According to PW91, Ge2SSe (Pmc21) (remark: doubtful: it includes the strain energy of another functional's geometry) has a relative energy E$_{rel}$ (reference: Pmn21 ordering) of -0.093 meV per atom.

According to PBEsol, BiSb (Fm-3m) (remark: doubtful) has an electronic density of states near the Fermi level (within about 0.2 eV) of 0.186 states/eV per atom and a Fermi-surface average of v$_{F}$ of 6.879 10⁵ m/s.

According to PET-OMat-S (machine-learned potential), MnFePt6 (Fm-3m) has an isotropic shear modulus μ (Hill approximation) of 76.26 GPa, an E$_{Hill}$ of 203.5 GPa, an elastic stiffness coefficient c$_{11}$ of 271.4 GPa, an elastic stiffness coefficient c$_{12}$ of 170.6 GPa and an elastic stiffness coefficient c$_{44}$ of 100.7 GPa.

According to LDA, a sheet of MnCu$_{2}$Br$_{6}$ (+0.75% biaxial strain in its plane) has an EA of 5.84 eV.